crystal & symmetry & functional & result \\
\hline
Mn3F8 & Cc, No. 9 & r2SCAN+U+rVV10 shifted to the HSE06 gap & refractive index at 21° from [001] at a wavelength of 589 nm 1.49; refractive index along the b axis at 589 nm 1.65; refractive index for 589 nm light polarised at an angle of 22° to the a-axis 1.68 \\
ordered Sr0.5Ca0.5S & P63/mmc, No. 194 & r2SCAN+rVV10 shifted to the HSE06 gap & refractive index for 589 nm light polarised normal to the c axis 2.18; refractive index n_c at 589 nm 2.23 \\
Y2NpO6 & P42/mnm & r2SCAN shifted to the HSE06 gap & refractive index for 589 nm light polarised normal to the c axis 2.05; refractive index n_c at 589 nm 2.16 \\
KNaTiS3 & Cmcm, No. 63 & r2SCAN+rVV10 shifted to the HSE06 gap & refractive index at 589 nm for light polarized along a 2.31; refractive index along the b axis at 589 nm 2.35; refractive index n_c at 589 nm 2.76 \\
HfNb6Cl18 & R-3, No. 148 & r2SCAN+rVV10 shifted to the HSE06 gap & refractive index for 589 nm light polarised normal to the c axis 2.03; refractive index n_c at 589 nm 2.06 \\
CsScO2 & I-42d, No. 122 & r2SCAN shifted to the HSE06 gap & refractive index for 589 nm light polarised normal to the c axis 1.84; refractive index n_c at 589 nm 1.81 \\
Ag3In2(PO4)3 & C2/c, No. 15 & r2SCAN shifted to the HSE06 gap & refractive index (589 nm, nearly ⊥ ab plane) 1.81; refractive index along the b axis at 589 nm 1.81; refractive index for 589 nm light polarised at an angle of 4° to the a-axis 1.83 \\
CsSn2MoF8 & P-1, No. 2 & r2SCAN+U shifted to the HSE06 gap & refractive index at 589 nm for light polarized at 38° to b 1.67; refractive index for 589 nm light polarised at an angle of 43° to the a-axis 1.73; refractive index (589 nm, nearly ⊥ ab plane) 1.98 \\
C12H8FN2O2V & P-1, No. 2 & r2SCAN+rVV10 shifted to the HSE06 gap & refractive index for 589 nm light polarised at an angle of 33° to the a-axis 1.77; refractive index at 35° from [001] at a wavelength of 589 nm 2.11; refractive index at 56° from [001] at a wavelength of 589 nm 2.36 \\
C12H22CdN4O14 & P-1, No. 2 & r2SCAN+rVV10 shifted to the HSE06 gap & refractive index for 589 nm light polarised at an angle of 27° to the a-axis 1.49; refractive index at 589 nm for light polarized at 15° to b 1.77; refractive index at 21° from [001] at a wavelength of 589 nm 1.86 \\
NbO2 & P21/c, No. 14 & r2SCAN shifted to the HSE06 gap & refractive index at 5° from [001] at a wavelength of 589 nm 3.26; refractive index along the b axis at 589 nm 3.15; RI at 589 nm (almost normal to the bc plane) 3.65 \\
Ca7H12I2 & P-6, No. 174 & r2SCAN shifted to the HSE06 gap & refractive index for 589 nm light polarised normal to the c axis 2.16; refractive index n_c at 589 nm 2.12 \\
Ag5CrCl8 & Cmmm, No. 65 & r2SCAN+U shifted to the HSE06 gap & refractive index at 589 nm for light polarized along a 1.99; refractive index along the b axis at 589 nm 2.00; refractive index n_c at 589 nm 2.02 \\
CsRbAs2S4 & C2, No. 5 & r2SCAN+rVV10 shifted to the HSE06 gap & refractive index along the b axis at 589 nm 1.99; refractive index for 589 nm light polarised at an angle of 9° to the a-axis 2.28; refractive index (589 nm, nearly ⊥ ab plane) 3.08 \\
RbTiNbO5 & Pnma & r2SCAN shifted to the HSE06 gap & refractive index at 589 nm for light polarized along a 2.13; refractive index along the b axis at 589 nm 2.03; refractive index n_c at 589 nm 2.04 \\
GeTe2 & I-42d & r2SCAN+rVV10 shifted to the HSE06 gap & refractive index for 589 nm light polarised normal to the c axis 4.03; refractive index n_c at 589 nm 3.73 \\
Ba2MgV2Si4O14 & P1, No. 1 & r2SCAN+U shifted to the HSE06 gap & RI at 589 nm (almost normal to the bc plane) 1.72; refractive index at 589 nm for light polarized at 44° to b 1.76; refractive index at 46° from [001] at a wavelength of 589 nm 2.01 \\
ZnNiF5 & C2/c, No. 15 & r2SCAN+U shifted to the HSE06 gap & refractive index n_c at 589 nm 1.59; refractive index along the b axis at 589 nm 1.82; refractive index n at 589 nm for polarisation normal to (100) 2.07 \\
Na2PaUS6 & P21/c, No. 14 & r2SCAN shifted to the HSE06 gap & refractive index for 589 nm light polarised at an angle of 5° to the a-axis 2.91; refractive index (589 nm, nearly ⊥ ab plane) 2.98; refractive index along the b axis at 589 nm 2.99 \\
KPbAlCl6 & P312 & r2SCAN shifted to the HSE06 gap + spin-orbit coupling & refractive index for 589 nm light polarised normal to the c axis 1.86; refractive index n_c at 589 nm 1.77 \\
LiCr2F6 & Pc, No. 7 & r2SCAN+U shifted to the HSE06 gap & refractive index at 18° from [001] at a wavelength of 589 nm 1.66; refractive index along the b axis at 589 nm 1.74; refractive index for 589 nm light polarised at an angle of 42° to the a-axis 1.79 \\
Mg2VO3 & Immm, No. 71 & r2SCAN+U shifted to the HSE06 gap & refractive index at 589 nm for light polarized along a 1.97; refractive index along the b axis at 589 nm 1.93; refractive index n_c at 589 nm 1.88 \\
CsBaPSe4 & P21/m, No. 11 & r2SCAN+rVV10 shifted to the HSE06 gap & refractive index at 50° from [001] at a wavelength of 589 nm 2.27; refractive index for 589 nm light polarised at an angle of 30° to the a-axis 2.35; refractive index along the b axis at 589 nm 2.38 \\
Ti4SnO10 & P-1, No. 2 & r2SCAN shifted to the HSE06 gap & refractive index at 589 nm for light polarized at 49° to b 2.33; refractive index for 589 nm light polarised at an angle of 39° to the a-axis 2.37; refractive index at 19° from [001] at a wavelength of 589 nm 2.53 \\
Rb2Zn(SeO4)2·6H2O & P21/c & r2SCAN shifted to the HSE06 gap & RI at 589 nm (almost normal to the bc plane) 1.55; refractive index along the b axis at 589 nm 1.56; refractive index at 6° from [001] at a wavelength of 589 nm 1.56 \\
CuICl & P-1, No. 2 & r2SCAN+rVV10 shifted to the HSE06 gap & refractive index for 589 nm light polarised at an angle of 39° to the a-axis 2.24; refractive index at 8° from [001] at a wavelength of 589 nm 4.36; refractive index at 589 nm for light polarized at 44° to b 7.08 \\
K2MgNp3O12 & C2/m, No. 12 & r2SCAN shifted to the HSE06 gap & refractive index for 589 nm light polarised at an angle of 12° to the a-axis 1.93; refractive index at 43° from [001] at a wavelength of 589 nm 2.06; refractive index along the b axis at 589 nm 2.06 \\
TiVO4 & P21/c, No. 14 & r2SCAN+U shifted to the HSE06 gap & refractive index for 589 nm light polarised at an angle of 11° to the a-axis 2.70; refractive index along the b axis at 589 nm 2.73; refractive index at 12° from [001] at a wavelength of 589 nm 2.73 \\
CaAl2As2 & R-3m, No. 166 & r2SCAN shifted to the HSE06 gap & refractive index for 589 nm light polarised normal to the c axis 3.56; refractive index n_c at 589 nm 3.97 \\
UTi2O6 & C2/m & r2SCAN+U shifted to the HSE06 gap & refractive index at 18° from [001] at a wavelength of 589 nm 2.27; refractive index along the b axis at 589 nm 2.30; refractive index for 589 nm light polarised at an angle of 47° to the a-axis 2.33 \\
SiH2SeS & P1, No. 1 & r2SCAN+rVV10 shifted to the HSE06 gap & refractive index at 29° from [001] at a wavelength of 589 nm 2.13; refractive index for 589 nm light polarised at an angle of 13° to the a-axis 2.17; refractive index at 589 nm for light polarized at 5° to b 2.29 \\
CsCu3Sc2S5 & Cmcm & r2SCAN shifted to the HSE06 gap & refractive index at 589 nm for light polarized along a 3.02; refractive index along the b axis at 589 nm 3.05; refractive index n_c at 589 nm 3.21 \\